[SCAN] MgTaSc2 (space group Pmm2), at 8 GPa (remark: doubtful: the average over energy may be far from the value at the Fermi level itself, and can even change the other way): average DOS within approximately ±0.2 eV of the Fermi level = 1.099 states/eV per atom
[DFT-PBEsol] beta-molybdenum digermanide (space group I4/mmm, no. 139), biaxially strained by +1% in the (001) plane, cell otherwise fixed: average DOS within approximately ±0.2 eV of the Fermi level = 0.233 states/eV per atom, average v_F = 3.893 10⁵ m/s, elastic strain energy = 3.828 meV per atom, average in-plane normal stress (+ tensile, − compressive) = 4.254 GPa
[DFT-PBEsol] bcc metallic silver (remark: doubtful): average DOS within approximately ±0.2 eV of the Fermi level = 0.278 states/eV per atom
[DFT-PBEsol] AgCu4NiSn2 (space group Pm, no. 6), (010) biaxial strain, ε = +1.6%: average DOS within approximately ±0.2 eV of the Fermi level = 0.344 states/eV per atom, elastic strain energy = 3.151 meV per atom, average in-plane normal stress (+ tensile, − compressive) = 2.378 GPa
[LAK] Fe3Co (space group Pm-3m, no. 221), constrained to the Fe3Pt lattice: average DOS within approximately ±0.2 eV of the Fermi level = 0.744 states/eV per atom, spin polarization near the Fermi level = -65.16 %, maximum site-projected spin moment = 3.124 μ_B
[DFT-PBE] IrPtSi2 (space group P21/m, no. 11), (001) biaxial strain, ε = -0.75%: average DOS within approximately ±0.2 eV of the Fermi level = 0.134 states/eV per atom, elastic strain energy = 1.927 meV per atom, average in-plane normal stress (+ tensile, − compressive) = -2.750 GPa
[LAK] ThIrIn (space group P-62m, no. 189): average DOS within approximately ±0.2 eV of the Fermi level = 0.621 states/eV per atom
[DFT-r2SCAN] NbAlN2 (space group P-3m1, no. 164), (0001) biaxial strain, ε = -1.2%: average DOS within approximately ±0.2 eV of the Fermi level = 0.228 states/eV per atom, elastic strain energy = 5.897 meV per atom, average in-plane normal stress (+ tensile, − compressive) = -8.414 GPa
[vdW-DF2] ordered Ta0.5Nb0.5P (space group P-6m2, no. 187): average DOS within approximately ±0.2 eV of the Fermi level = 0.213 states/eV per atom
[GFN1-xTB (tight binding)] SiGe (space group P63/mmc): average DOS within approximately ±0.2 eV of the Fermi level = 0.495 states/eV per atom, average v_F = 6.307 10⁵ m/s, relative total energy (P3m1 phase taken as zero) = 365.6 meV per atom
[DFT-PBE] L12 Pt3Ga, constrained to the Pt3Al lattice: average DOS within approximately ±0.2 eV of the Fermi level = 0.682 states/eV per atom, average v_F = 3.422 10⁵ m/s, modulus of rigidity (Hill average) = 84.65 GPa, VRH-averaged elastic modulus E = 226.8 GPa, elastic modulus C11 = 320.0 GPa, elastic modulus C12 = 193.0 GPa
[DFT-PBEsol] CaPt5 (space group P6/mmm), -2% biaxial strain in the (11-20) plane: average DOS within approximately ±0.2 eV of the Fermi level = 0.545 states/eV per atom, elastic strain energy = 16.32 meV per atom, average in-plane normal stress (+ tensile, − compressive) = -7.178 GPa